Computed values

At the r²SCAN+rVV10 level, WF6 on hydroxylated MgO(111) with a bridging-OH density of 13.1 per nm² (intact molecule, surface coverage 1.09 nm^-2) (remark: not checked against measurements; at best metastable, as a reacted form is lower in r2SCAN+rVV10; a bond of the surface opens) shows an adsorption energy (negative if bound) of -1.89 eV.
At the r²SCAN+rVV10//rev-vdW-DF2 level, AlCpI2 adsorbed on Al-terminated NiAl(100) (remark: the same calculation in rev-vdW-DF2 missed its lab check; an adsorbate's ring lies on the surface, and has nearly left its metal) shows an adsorption energy E_ads (negative = bound) of -3.48 eV and a ΔE_form (ref. Al(s), CH4(g), HI(g), H2(g)) of 0.96 eV.
According to r²SCAN+rVV10, SiH2Cl2/GaSb(110), clean surface (intact molecule, surface coverage 0.63 nm^-2) (remark: this method missed its lab check; at best metastable, as a reacted form is lower in r2SCAN+rVV10) has an adsorption energy (negative if bound) of -0.46 eV.
At the rev-vdW-DF2 level, SiI2 on the Mo/Si-terminated (110) surface of tetragonal MoSi2 (remark: this method missed its lab check; some starts fell apart, so it may be short-lived) shows an adsorption energy E_ads (negative = bound) of -3.38 eV and a formation energy (gas-phase references: HI, SiH4, H2) of -3.47 eV.
According to optB88-vdW//rev-vdW-DF2, MoO2F2(ads) on F-precovered Mo(110) with an F areal density of 10.7 × 10^14 cm⁻² (in-plane cell area 1.12 nm²) (remark: the same calculation in rev-vdW-DF2 missed its lab check on clean surfaces; the layer rearranges into a higher form than its reference, and a lower one may exist; the layer has a lower arrangement that the search missed) has an adsorption energy E_ads (negative = bound) of -3.07 eV.
At the vdW-DF2 level, tetrakis(dimethylamido)hafnium adsorbed on bare Au(111) (intact molecule, surface coverage 0.86 nm^-2) (remark: the same calculation in r2SCAN+rVV10 missed its lab check; the real surface's reconstruction is left out) shows an adsorption energy (negative if bound) of -1.04 eV.
According to optB88-vdW//rev-vdW-DF2, Al(CH3)2Cl adsorbed on Cl-precovered (8.6 nm⁻²) Al-terminated Al3Ta(110) (in-plane cell area 1.4 nm²) (remark: the same calculation in rev-vdW-DF2 missed its lab check on clean surfaces; the surface itself rearranges; an adsorbed state may be short-lived; the layer has a lower arrangement that the search missed; may include a further rebuilding of the surface) has an adsorption energy E_ads (negative = bound) of 0.68 eV and a change in E_ads with respect to the pristine surface (positive = less strongly bound) of 2.16 eV.
According to r²SCAN+rVV10//rev-vdW-DF2, CH3 adsorbed on Al/Ir-terminated IrAl(110) precovered with 15.6 Ir per nm² (1.02 nm² cell) (remark: the same calculation in rev-vdW-DF2 missed its lab check on clean surfaces; an adsorbed state may be short-lived) has an adsorption energy E_ads (negative = bound) of -2.31 eV and a change in E_ads with respect to the pristine surface (positive = less strongly bound) of -0.38 eV.
According to rev-vdW-DF2//r²SCAN+rVV10, SiH3(NiPr2) adsorbed on the chlorine-terminated Si0.5Ge0.5(100) surface with a (2×1) dimer reconstruction and a single Cl on each dimer atom (intact molecule, surface coverage 0.82 nm^-2) (remark: not checked against measurements; one random arrangement of the alloy; at best metastable, as a reacted form is lower in r2SCAN+rVV10) has an adsorption energy (negative if bound) of -0.40 eV.
At the r²SCAN+rVV10//rev-vdW-DF2 level, the NO adsorbate on Rh(111) precovered with ethylcyclopentadienyl at an areal density of 1.9 nm⁻² (in-plane cell area 1.57 nm²) (remark: the same calculation in rev-vdW-DF2 missed its lab check on clean surfaces; the slab's lower magnetic state isn't used) shows an adsorption energy E_ads (negative = bound) of -2.89 eV.
According to RPBE-D3//r²SCAN+rVV10, EtSH adsorbed on fluorinated hexagonal La2O3(0001), with 15.0 F per nm² (intact molecule, surface coverage 0.83 nm^-2) (remark: not checked against measurements; one of several forms of this termination; the surface is metastable, as it has a lower form) has an adsorption energy (negative if bound) of -0.62 eV.
According to optB88-vdW//rev-vdW-DF2, SiH4 adsorbed on Si-terminated TaSi2(10-12) precovered with 7.9 Br per nm² (1.53 nm² cell) (remark: the same calculation in rev-vdW-DF2 missed its lab check on clean surfaces; the surface itself rearranges; it may split as it lands; the layer has a lower arrangement that the search missed; may include a further rebuilding of the surface) has an adsorption energy E_ads (negative = bound) of -0.28 eV.
According to rev-vdW-DF2, CH3 adsorbed on Si-terminated MnP-type RhSi(011) (axes b < a < c) precovered with 12.6 Si per nm² (1.58 nm² cell) (remark: this method missed its lab check on clean surfaces; the search may have missed a lower arrangement of the layer) has an adsorption energy E_ads (negative = bound) of -2.69 eV and a change in E_ads with respect to the pristine surface (positive = less strongly bound) of -0.05 eV.
At the rev-vdW-DF2 level, CF2O adsorbed on Ir(100) (remark: this method missed its lab check) shows an adsorption energy E_ads (negative = bound) of -0.66 eV and a ΔE_form (ref. H2O(g), CH4(g), HF(g), H2(g)) of 2.11 eV.
According to ωB97M-V//r²SCAN+rVV10, SiH2(NHtBu)2 adsorbed on bare GaAs(110) (intact molecule, surface coverage 0.55 nm^-2) (remark: the same calculation in r2SCAN+rVV10 missed its lab check) has an adsorption energy (negative if bound) of -1.34 eV.
At the HSE06-D3//r²SCAN+rVV10 level, W(NtBu)2(NMe2)2 adsorbed on Si(111), with one Cl on each top Si atom (intact molecule, surface coverage 0.65 nm^-2) (remark: not checked against measurements; the gap nearly closes, so it's sensitive to the cell and method) shows an adsorption energy (negative if bound) of -0.72 eV.
According to r²SCAN+rVV10, OH adsorbed on GaN(10-10), with one OH on each top Ga and one H on each top N (intact molecule, surface coverage 1.01 nm^-2) (remark: not checked against measurements; at best metastable, as a reacted form is lower in r2SCAN+rVV10) has an adsorption energy (negative if bound) of -0.60 eV.
At the optB88-vdW//rev-vdW-DF2 level, atomic Cl coadsorbed with a pre-existing F adlayer (14.8 atoms nm⁻²) on Si-terminated Mo3Si(110) (in-plane cell area 1.35 nm²) (remark: the same calculation in rev-vdW-DF2 missed its lab check on clean surfaces; the surface itself rearranges; the layer has a lower arrangement that the search missed; may include a further rebuilding of the surface) shows an adsorption energy E_ads (negative = bound) of -3.26 eV.
At the HSE06-D3//r²SCAN+rVV10 level, CH4 on the α-Al2O3(1-102) facet, hydroxylated with 4.1 terminal and 4.1 bridging OH per nm² (intact molecule, surface coverage 0.82 nm^-2) (remark: not checked against measurements) shows an adsorption energy (negative if bound) of -0.23 eV.
According to rev-vdW-DF2, Ti(CH3)Cl3 adsorbed on Si-terminated C54-TiSi2(111) precovered with 3.7 N(CH3)2 per nm² (1.36 nm² cell) (remark: this method missed its lab check on clean surfaces) has an adsorption energy E_ads (negative = bound) of -0.55 eV.
According to rev-vdW-DF2//r²SCAN+rVV10, NO adsorbed on Ge(100)-(2×1), with one Cl on each dimer atom (coverage 0.78 per nm², intact) (remark: not checked against measurements; at best metastable, as a reacted form is lower in r2SCAN+rVV10) has an adsorption energy (negative if bound) of -0.12 eV.
According to RPBE-D3//r²SCAN+rVV10, ZnEt2 adsorbed on amorphous Ta2O5 with 4.7 OH per nm² (intact molecule, surface coverage 0.79 nm^-2) (remark: not checked against measurements; one small patch, and a learned potential made the glass; the surface is metastable, as it has a lower form) has an adsorption energy (negative if bound) of -0.88 eV.
According to r²SCAN+rVV10//rev-vdW-DF2, NbCl5 adsorbed on H-precovered (9.8 nm⁻²) Si-terminated NbSi2(10-12) (in-plane cell area 1.53 nm²) (remark: the same calculation in rev-vdW-DF2 missed its lab check on clean surfaces; the surface itself rearranges; the layer rearranges into a higher form than its reference, and a lower one may exist) has an adsorption energy E_ads (negative = bound) of -1.37 eV.
At the r²SCAN+rVV10 level, atomic N adsorbed on AlN(0001), with three F for every four top Al atoms (1.00 adsorbates per nm²) (remark: not checked against measurements; the slab has an unscreened polarization field; a bond of the surface opens) shows an adsorption energy (negative if bound) of -2.51 eV and an E_ads (vs. ½ N2) of 2.29 eV.
At the HSE06-D3//r²SCAN+rVV10 level, CHF3 over fluorinated c-In2O3(111) (bixbyite, 3.4 F_br per nm²) (intact molecule, surface coverage 0.56 nm^-2) (remark: not checked against measurements) shows an adsorption energy (negative if bound) of -0.44 eV.
According to ωB97M-V//r²SCAN+rVV10, XeF2 adsorbed at aminated monoclinic HfO2(001) (bridging NH2: 3.8 nm⁻², bridging OH: 3.8 nm⁻²) (intact molecule, surface coverage 0.95 nm^-2) (remark: not checked against measurements; the surface is metastable, as it has a lower form; at best metastable, as a reacted form is lower in r2SCAN+rVV10) has an adsorption energy (negative if bound) of -0.64 eV.
According to rev-vdW-DF2//r²SCAN+rVV10, the O2/β-Si3N4(10-10) adsorption system, bare surface (intact molecule, surface coverage 0.76 nm^-2) (remark: not checked against measurements; a bond of the surface opens) has an adsorption energy (negative if bound) of -4.29 eV.
At the r²SCAN+rVV10//rev-vdW-DF2 level, Al(C2H5)3 adsorbed on the Al-terminated (110) face of Al3Ti after preadsorption of 2.9 CH3CH(CH3)O species per nm² (in-plane cell area 1.4 nm²) (remark: the same calculation in rev-vdW-DF2 missed its lab check on clean surfaces; an adsorbed state may be short-lived) shows an adsorption energy E_ads (negative = bound) of -1.03 eV.
According to RPBE//rev-vdW-DF2, H2 adsorbed on NH-precovered Ru(0001) with 9.8 NH per nm² (in-plane cell area 1.02 nm²) (remark: the same calculation in rev-vdW-DF2 missed its lab check on clean surfaces) has an adsorption energy E_ads (negative = bound) of 0.02 eV.
According to RPBE//rev-vdW-DF2, WCl5 on Si-terminated tetragonal WSi2(112) with 6.4 preadsorbed Cl atoms per nm² (in-plane cell area 1.24 nm²) (remark: the same calculation in rev-vdW-DF2 missed its lab check on clean surfaces; the surface itself rearranges; the layer has a lower arrangement that the search missed; may include a further rebuilding of the surface) has an adsorption energy E_ads (negative = bound) of 0.46 eV.
At the HSE06-D3//r²SCAN+rVV10 level, SiH2(NEt2)2 adsorbed on 4H-SiC(0001), with one H on each top Si atom (intact molecule, surface coverage 0.64 nm^-2) (remark: not checked against measurements) shows an adsorption energy (negative if bound) of -0.67 eV.
At the r²SCAN+rVV10//rev-vdW-DF2 level, SiH3CH3 on Ni/Si-terminated NiSi(111) in the presence of preadsorbed chlorine (6.9 × 10¹⁴ atoms/cm²) (in-plane cell area 1.16 nm²) (remark: the same calculation in rev-vdW-DF2 missed its lab check on clean surfaces) shows an adsorption energy E_ads (negative = bound) of -0.49 eV.